Formula	Space group	Theory	Volume [Å3/atom]
AcCuSb2	P4/nmm	r2SCAN+rVV10	26.6
Ba2TeBr2	P-3m1	r2SCAN+rVV10	39.7
Fe2RhPt	P4/mmm	r2SCAN	13.5
CaAgZn	Ima2	r2SCAN	21.7
Ca3Co2O7	Cc	r2SCAN+U	11.1
LaIrGa6	P4/mmm	r2SCAN	18.9
TlMnO3	C2/c	r2SCAN+U	11.7
SrIrAl5	P4/mmm	r2SCAN	19.3
La4Ga3	R-3	r2SCAN	28.0
RuRhAl2	Fm-3m	r2SCAN	13.2
Rb2WBr2Cl4	I4/mmm	r2SCAN+U+rVV10	29.0
MgTiCu4Zn2	P4/mmm	r2SCAN	13.4